Computed values

Compound & Symmetry & Case & measured & Method & Remark & Result \\
\hline
TaNbO$_{4}$ & Cmmm, No. 65 & - & - & CHGNet 0.3.0 (machine-learned potential) & - & lowest q = 0 optical phonon frequency ν$_{opt}$ (minus sign if imaginary) 43.25 cm⁻¹ \\
BaCaSn2O6 & Pm & - & - & DFT (PBEsol) & - & lowest q = 0 optical phonon frequency ν$_{opt}$ (minus sign if imaginary) -97.64 cm⁻¹ \\
AlBNP & P3m1 & -2% biaxial strain in the (0001) plane & - & DFT (PBEsol) & - & lowest q = 0 optical phonon frequency ν$_{opt}$ (minus sign if imaginary) 179.6 cm⁻¹ \\
SiGe$_{11}$ & P3m1, No. 156 & - & - & PET-OMAD-S (machine-learned potential) & - & lowest q = 0 optical phonon frequency ν$_{opt}$ (minus sign if imaginary) 39.59 cm⁻¹ \\
Li$_{2}$CuSb & Fm$\bar{3}$m, No. 225 & - & - & PET-MAD-S 1.6 (machine-learned potential) & - & lowest q = 0 optical phonon frequency ν$_{opt}$ (minus sign if imaginary) -51.55 cm⁻¹ \\
Y2Sc4AlN7 & I4mm & - & - & PET-OMAD-S+D3(BJ) (machine-learned potential) & - & lowest q = 0 optical phonon frequency ν$_{opt}$ (minus sign if imaginary) -205.7 cm⁻¹ \\
C & - & 2D sheet & - & GFN1-xTB (tight binding) & - & lowest q = 0 optical phonon frequency ν$_{opt}$ (minus sign if imaginary) 767.4 cm⁻¹ \\
ZrTiO$_{4}$ & Cmmm, No. 65 & - & - & DFT (PBEsol) & doubtful & lowest q = 0 optical phonon frequency ν$_{opt}$ (minus sign if imaginary) -165.6 cm⁻¹ \\
wurtzite GaN & - & - & electronic permittivity 5.35, refractive index 2.3 (wurtzite, 300 K) & r²SCAN+D3(BJ) & - & lowest q = 0 optical phonon frequency ν$_{opt}$ (minus sign if imaginary) 142.2 cm⁻¹; mean clamped-ion dielectric constant 5.386; directionally averaged long-wavelength refractive index 2.321 \\
La2CH2 & I-4m2 & - & - & DFT (PBEsol) & - & lowest q = 0 optical phonon frequency ν$_{opt}$ (minus sign if imaginary) -190.5 cm⁻¹ \\
tetragonal BaTiO$_{3}$ & P4mm, No. 99 & with the lattice vectors of PbTiO$_{3}$ & - & DFT (PBEsol) & doubtful & lowest q = 0 optical phonon frequency ν$_{opt}$ (minus sign if imaginary) 171.8 cm⁻¹ \\
ZrNbSi$_{2}$ & Pmmm, No. 47 & under 5 GPa & - & PET-OMAD-S (machine-learned potential) & - & lowest q = 0 optical phonon frequency ν$_{opt}$ (minus sign if imaginary) -51.87 cm⁻¹ \\
Ge$_{3}$Si$_{5}$ & Amm2, No. 38 & +2% equibiaxial strain in (100), other strain components zero & - & Tersoff (force field) & - & lowest q = 0 optical phonon frequency ν$_{opt}$ (minus sign if imaginary) 124.3 cm⁻¹ \\
HfCrN$_{2}$ & P$\bar{6}$, No. 174 & - & - & PET-OMat-S (machine-learned potential) & not the ground state & lowest q = 0 optical phonon frequency ν$_{opt}$ (minus sign if imaginary) 121.7 cm⁻¹ \\
LaGa$_{2}$BO$_{6}$ & R32, No. 155 & - & - & MACE-MPA-0 (machine-learned potential) & - & lowest q = 0 optical phonon frequency ν$_{opt}$ (minus sign if imaginary) -31.30 cm⁻¹ \\
SbCl3 & - & sheet & - & DFT (PBEsol) & - & lowest q = 0 optical phonon frequency ν$_{opt}$ (minus sign if imaginary) -101.9 cm⁻¹ \\